{"compound": "initially bare tetragonal SrTiO3(001), TiO2-ended, after replacing 5.0 O per nm² by 2 Br each", "system": "removal of one surface atom as SrBr2(g), 1.21 nm² cell", "method": "rev-vdW-DF2//r²SCAN+rVV10", "remark": "not checked against measurements; a rebuilt layer, which a real surface needn't reach; an upper bound", "removal energy (at the easiest site found, with any ligands taken from the surface) [eV]": 2.43}
{"compound": "Ge(100)-(2×1), with one H on each dimer atom, after replacing 4.7 H per nm² by F", "system": "removal of one surface atom as GeF4(g), 1.28 nm² cell", "method": "RPBE//r²SCAN+rVV10", "remark": "not checked against measurements; an upper bound", "removal energy (at the easiest site found, with any ligands taken from the surface) [eV]": 2.49}
{"compound": "initially bare Si0.5Ge0.5(100), with buckled dimers (p(2×2)), after adsorbing 6.5 H per nm²", "system": "removal of one surface atom as SiH(g), 1.23 nm² cell", "method": "rev-vdW-DF2//r²SCAN+rVV10", "remark": "not checked against measurements; an upper bound; one random arrangement of the alloy", "removal energy (at the easiest site found, with any ligands taken from the surface) [eV]": 5.71}
{"compound": "diamond(111), with one H on each top C atom, after replacing 9.1 H per nm² by F", "system": "removal of one surface atom as CF4(g), 0.88 nm² cell", "method": "r²SCAN+rVV10", "remark": "not checked against measurements; an upper bound; its electronic state is in doubt", "removal energy (at the easiest site found, with any ligands taken from the surface) [eV]": 8.70}
{"compound": "rearranged bare-surface C54-TiSi₂(001) with 3.8 O atoms per nm² adsorbed", "system": "removal of one surface atom as TiO2(g), 1.57 nm² cell", "method": "RPBE//r²SCAN+rVV10", "remark": "not checked against measurements; a rebuilt layer, which a real surface needn't reach; an upper bound", "removal energy (at the easiest site found, with any ligands taken from the surface) [eV]": 5.03}
{"compound": "4H-SiC(000-1), with one H on each top C atom, after adsorbing 24.4 O per nm²", "system": "removal of one surface atom as SiO(g), 0.98 nm² cell", "method": "r²SCAN+rVV10", "remark": "not checked against measurements; a rebuilt layer, which a real surface needn't reach; an upper bound; on the hexagonally stacked one of this polytype's two terraces", "removal energy (at the easiest site found, with any ligands taken from the surface) [eV]": 8.56}
{"compound": "Ir(111), with a quarter layer of O in fcc hollows (2×2), after adsorbing 11.8 F per nm²", "system": "removal of one surface atom as IrF3(g), 1.02 nm² cell", "method": "r²SCAN+rVV10", "remark": "not checked against measurements; a rebuilt layer, which a real surface needn't reach; an upper bound; r2SCAN+rVV10's magnetism here may be an artefact", "removal energy (at the easiest site found, with any ligands taken from the surface) [eV]": 3.85}
{"compound": "bare ZrO₂(001) (monoclinic, rearranged, 2.8 O replaced per nm², 2 Br added per O removed)", "system": "removal of one surface atom as ZrBr4(g), 1.07 nm² cell", "method": "RPBE//r²SCAN+rVV10", "remark": "not checked against measurements; a rebuilt layer, which a real surface needn't reach; an upper bound", "removal energy (at the easiest site found, with any ligands taken from the surface) [eV]": 1.26}
{"compound": "rearranged form of amorphous Si3N4 with F and NH, after adsorbing 0.9 HF per nm²", "system": "removal of one surface atom as SiF4(g), 1.16 nm² cell", "method": "RPBE//r²SCAN+rVV10", "remark": "not checked against measurements; a rebuilt layer, which a real surface needn't reach; an upper bound; one patch of a glass that a learned potential made", "removal energy (at the easiest site found, with any ligands taken from the surface) [eV]": 5.46}